First-principles data

Within DFT (r2SCAN), BaPt2Cd2 (No. 139) is found to have a phonon-limited resistivity at 300 K along the most conductive direction (r2SCAN) of 13.58 micro-ohm cm, a resistivity ratio of the least conductive to the most conductive direction at the r2SCAN level of 1.54, a phonon contribution to the resistivity at 77 K (Ziman formula, r2SCAN meta-GGA) of 3.85 micro-ohm cm, a temperature coefficient of the phonon-limited resistivity at 300 K in r2SCAN of 0.34 % per K, a Drude transport lifetime τ_tr at T = 300 K of 14.2 fs and a ħω_p (r²SCAN) of 4.40 eV.
ScBC (P-6m2) was studied in DFT (r2SCAN), where its phonon-limited resistivity at 300 K along the most conductive direction (r2SCAN) equals 7.45 micro-ohm cm, its resistivity ratio of the least conductive to the most conductive direction at the r2SCAN level equals 1.03, its phonon contribution to the resistivity at 77 K (Ziman formula, r2SCAN meta-GGA) equals 0.18 micro-ohm cm, its temperature coefficient of the phonon-limited resistivity at 300 K in r2SCAN equals 0.57 % per K, its Drude momentum relaxation time at T = 300 K calculated with r²SCAN equals 39.7 fs and its ħω_p (r²SCAN) equals 4.03 eV.
Zr2CN (No. 166) was studied in DFT (r2SCAN), where its phonon-limited resistivity at 300 K along the most conductive direction (r2SCAN) equals 12.58 micro-ohm cm, its resistivity ratio of the least conductive to the most conductive direction at the r2SCAN level equals 1.04, its electron-phonon resistivity at 77 K in the Ziman approximation equals 0.80 micro-ohm cm, its temperature coefficient of the phonon-limited resistivity at 300 K in r2SCAN equals 0.48 % per K, its Drude momentum relaxation time at T = 300 K calculated with r²SCAN equals 8.9 fs and its ħω_p (r²SCAN) equals 6.55 eV.
Heusler MgNi2In (Fm-3m) was studied in DFT (r2SCAN), where its phonon-limited resistivity at 300 K along the most conductive direction (r2SCAN) equals 6.37 micro-ohm cm, its resistivity ratio of the least conductive to the most conductive direction at the r2SCAN level equals 1, its phonon contribution to the resistivity at 77 K (Ziman formula, r2SCAN meta-GGA) equals 1.16 micro-ohm cm, its temperature coefficient of the phonon-limited resistivity at 300 K in r2SCAN equals 0.35 % per K, its Drude momentum relaxation time at T = 300 K calculated with r²SCAN equals 17.5 fs and its ħω_p (r²SCAN) equals 6.63 eV.
Rb2K5ZnSn (P-6m2) was studied in DFT (r2SCAN), where its phonon-limited resistivity at 300 K along the most conductive direction (r2SCAN) equals 5.51 micro-ohm cm, its resistivity ratio of the least conductive to the most conductive direction at the r2SCAN level equals 44.54, its phonon contribution to the resistivity at 77 K (Ziman formula, r2SCAN meta-GGA) equals 1.81 micro-ohm cm, its temperature coefficient of the phonon-limited resistivity at 300 K in r2SCAN equals 0.341 % per K, its Drude momentum relaxation time at T = 300 K calculated with r²SCAN equals 64.6 fs and its ħω_p (r²SCAN) equals 3.05 eV.
Within DFT (r2SCAN), YCu2Be2Al (Cmmm) is found to have a phonon-limited resistivity at 300 K along the most conductive direction (r2SCAN) of 13.07 micro-ohm cm, a resistivity ratio of the least conductive to the most conductive direction at the r2SCAN level of 1.21, a phonon contribution to the resistivity at 77 K (Ziman formula, r2SCAN meta-GGA) of 1.78 micro-ohm cm, a temperature coefficient of the phonon-limited resistivity at 300 K in r2SCAN of 0.398 % per K, a Drude momentum relaxation time at T = 300 K calculated with r²SCAN of 11.2 fs and a ħω_p (r²SCAN) of 5.61 eV.
Within DFT (r2SCAN), ZrGa3 (I4/mmm) is found to have a phonon-limited resistivity at 300 K along the most conductive direction (r2SCAN) of 13.50 micro-ohm cm, a resistivity ratio of the least conductive to the most conductive direction at the r2SCAN level of 1.07, a phonon contribution to the resistivity at 77 K (Ziman formula, r2SCAN meta-GGA) of 2.28 micro-ohm cm, a temperature coefficient of the phonon-limited resistivity at 300 K in r2SCAN of 0.36 % per K, a Drude momentum relaxation time at T = 300 K calculated with r²SCAN of 12.9 fs and a ħω_p (r²SCAN) of 5.25 eV.
Within DFT (r2SCAN), Li2PdAu (Fm-3m) is found to have a phonon-limited resistivity at 300 K along the most conductive direction (r2SCAN) of 4.15 micro-ohm cm, a resistivity ratio of the least conductive to the most conductive direction at the r2SCAN level of 1, a phonon contribution to the resistivity at 77 K (Ziman formula, r2SCAN meta-GGA) of 0.79 micro-ohm cm, a temperature coefficient of the phonon-limited resistivity at 300 K in r2SCAN of 0.367 % per K, a Drude momentum relaxation time at T = 300 K calculated with r²SCAN of 20.7 fs and a ħω_p (r²SCAN) of 7.55 eV.
Ti2Tc (I4/mmm) was studied in DFT (r2SCAN), where its phonon-limited resistivity at 300 K along the most conductive direction (r2SCAN) equals 43.55 micro-ohm cm, its resistivity ratio of the least conductive to the most conductive direction at the r2SCAN level equals 1.45, its phonon contribution to the resistivity at 77 K (Ziman formula, r2SCAN meta-GGA) equals 6.57 micro-ohm cm, its temperature coefficient of the phonon-limited resistivity at 300 K in r2SCAN equals 0.369 % per K, its Drude momentum relaxation time at T = 300 K calculated with r²SCAN equals 4.6 fs and its ħω_p (r²SCAN) equals 4.70 eV.
Within DFT (r2SCAN), ScMgCd2 (No. 225) is found to have a phonon-limited resistivity at 300 K along the most conductive direction (r2SCAN) of 9.96 micro-ohm cm, a resistivity ratio of the least conductive to the most conductive direction at the r2SCAN level of 1, a phonon contribution to the resistivity at 77 K (Ziman formula, r2SCAN meta-GGA) of 1.80 micro-ohm cm, a temperature coefficient of the phonon-limited resistivity at 300 K in r2SCAN of 0.355 % per K, a Drude transport lifetime τ_tr at T = 300 K of 17.9 fs and a ħω_p (r²SCAN) of 5.24 eV.
Within DFT (r2SCAN), Sc2HfN (P63/mmc) is found to have a phonon-limited resistivity at 300 K along the most conductive direction (r2SCAN) of 124.04 micro-ohm cm, a resistivity ratio of the least conductive to the most conductive direction at the r2SCAN level of 1.21, a phonon contribution to the resistivity at 77 K (Ziman formula, r2SCAN meta-GGA) of 20.25 micro-ohm cm, a temperature coefficient of the phonon-limited resistivity at 300 K in r2SCAN of 0.38 % per K, a Drude momentum relaxation time at T = 300 K calculated with r²SCAN of 8.4 fs and a ħω_p (r²SCAN) of 2.10 eV.
Within DFT (r2SCAN), Li2PdAg2 (No. 139) is found to have a phonon-limited resistivity at 300 K along the most conductive direction (r2SCAN) of 4.57 micro-ohm cm.